DFT results

CaCd2P2 in P-3m1 was studied in NEVPT2, where its Co²⁺ ⁴T_1(F) absorption band energy equals 0.71 eV and its E(⁴T_1(P)) of Co²⁺ equals 2.23 eV.